Simulation summary

| Compound | Space group | System | Functional | Remark | Result |
|---|---|---|---|---|---|
| Ba3ZrTi2O9 | Amm2 | +2% biaxial strain in the (001) plane, other dimensions held | r2SCAN+D3(BJ)-ATM | doubtful | orientationally averaged effective hole mass (harmonic average) 1.505 m0 |
| W4S7Te | Cm | -1.6% uniaxial strain along [100] | vdW-DF2 | - | orientationally averaged effective hole mass (harmonic average) 0.790 m0 |
| TiPtS4 | P2/m | - | DFT-r2SCAN | - | orientationally averaged effective hole mass (harmonic average) 0.480 m0 |
| B<sub>2</sub>Te<sub>5</sub> | I4/m | - | DFT-PBE | - | orientationally averaged effective hole mass (harmonic average) 0.303 m0 |
| BeZnS2 | R3m | +3% biaxial strain in the (0001) plane, other dimensions held | DFT (LDA) | - | orientationally averaged effective hole mass (harmonic average) 0.473 m0 |
| CdSc<sub>2</sub>S<sub>4</sub> | I-4 | - | DFT-r2SCAN | - | orientationally averaged effective hole mass (harmonic average) 2.427 m0 |
| SnGe<sub>3</sub>Se<sub>4</sub> | Pm | +2% uniaxial strain along [100], other dimensions held | rev-vdW-DF2 | doubtful | orientationally averaged effective hole mass (harmonic average) 0.422 m0 |
| Ga<sub>4</sub>TeSe<sub>2</sub>S | P3m1 | - | DFT (LDA) | - | orientationally averaged effective hole mass (harmonic average) 0.285 m0 |
| B<sub>2</sub>Al<sub>3</sub>P<sub>2</sub>As<sub>3</sub> | Imm2 | - | DFT-PBEsol | - | orientationally averaged effective hole mass (harmonic average) 0.269 m0; G<sub>VRH</sub> 56.37 GPa; modulus of elasticity (Hill average) 141.6 GPa; ν (Hill average) 0.256; theoretical Vickers hardness (H<sub>v</sub>, empirical model) 8.512 GPa |
| FeAsS | P21/c | -2.25% biaxial strain in the (001) plane | DFT-r2SCAN | doubtful | orientationally averaged effective hole mass (harmonic average) 1.475 m0 |
| Cd<sub>2</sub>ZnCl<sub>6</sub> | C2/m | +1.6% biaxial strain in the (010) plane | PBE+D3(BJ) | doubtful | orientationally averaged effective hole mass (harmonic average) 2.338 m0 |
| Mg4TeSe3 | R3m | - | DFT-PBE | - | orientationally averaged effective hole mass (harmonic average) 0.505 m0 |